DFT results

| Compound | System | Functional | Remark | Result |
|---|---|---|---|---|
| bare TiN(100) | trimethylindium adsorbed on a full inhibitor layer of butanethiol (bound by BuSH → C4H9S* + ½ H2; 5.6 per nm²), less one molecule per cell,, 1.78 nm² cell, gas at 10 Pa | transition-state theory on r2SCAN+rVV10 | not checked against measurements; its electronic state is in doubt; the reference layer relaxed to a lower form; with estimated vibrations | log10 of the equilibrium fractional coverage by the intact molecule, ignoring reactions (250 °C) -8.8 |
| bare Ru(0001) surface | reaction C3H4F3S* → C3H4F3* + S* at a full inhibitor layer of CF3C2H4SH (bound by CF3C2H4SH → C3H4SF3* + ½ H2; 5.7 per nm²), simulation cell cross-section 1.57 nm² | transition-state theory on rev-vdW-DF2//r2SCAN+rVV10 | r2SCAN+rVV10 missed its lab check on layers' densities and losses; with estimated vibrations | Arrhenius activation energy of the forward reaction (250 °C) 0.78 eV; log10 of the rate constant of the forward reaction in s⁻¹ (250 °C) 5.6; log10 of the forward rate per site in s⁻¹, ignoring the reverse reaction (250 °C) 5.6 |
| amorphous HfO2 with 6.7 OH per nm² | reaction C3H4F3S* + H* → CF3C2H4SH at a full inhibitor layer of CF3C2H4SH (bound by CF3C2H4SH + OH* → C3H4SF3* + H2O; 3.3 per nm²), 1.19 nm² cell | transition-state theory on ωB97M-V//r2SCAN+rVV10 | r2SCAN+rVV10 missed its lab check on layers' densities and losses; no saddle was found; one patch of a glass that a learned potential made; the loss may only thin the layer | log10 of the net rate per site in s⁻¹, ignoring competing reactions (150 °C) -8.9; log10 of the net rate per site in s⁻¹, ignoring competing reactions (250 °C) -3.7; log10 of the net rate per site in s⁻¹, ignoring competing reactions (350 °C) -0.1; log10 of the net rate per site in s⁻¹, ignoring competing reactions (450 °C) 2.4 |
| bare W(110) | reaction Hf(MeCp)2Me2 → Hf(MeCp)Me2* + MeCp* (Hf(MeCp)2Me2 = dimethylbis(methylcyclopentadienyl)hafnium) at a full inhibitor layer of bis(dimethylamino)dimethylsilane (bound by SiMe2(NMe2)2 → SiC4H12N* + C2H6N*; 1.3 per nm²), 1.48 nm² cell | r2SCAN+rVV10 | not checked against measurements; from a constrained structure, not a true saddle; the inhibitors move aside, over an unknown barrier | transition-state energy (relative to the separated reactants) 4.02 eV; activation barrier (from the adsorbed state) 4.72 eV |
| bare Cu(111) surface | reaction Hf(MeCp)2Me2 → Hf(MeCp)Me2* + MeCp* (Hf(MeCp)2Me2 = dimethylbis(methylcyclopentadienyl)hafnium), lateral cell area 1.48 nm², under 10 Pa of gas | transition-state theory on r2SCAN+rVV10 | this method missed its lab check on sticking probabilities; the saddle may be that of another motion; with estimated vibrations | log10 of the prefactor of the reaction from the adsorbed state in s⁻¹ (250 °C) 10.8; log10 of the rate constant of the reaction from the adsorbed state in s⁻¹ (250 °C) -1.4 |
| α-cristobalite SiO2(101) with 4.9 Q³ silanols per nm² | Mo(CO)6 adsorbed, lateral cell area 1.63 nm², under 10 Pa of gas | transition-state theory on r2SCAN+rVV10 | not checked against measurements | log10 of the equilibrium fractional coverage by the intact molecule, ignoring reactions (250 °C) -8.2 |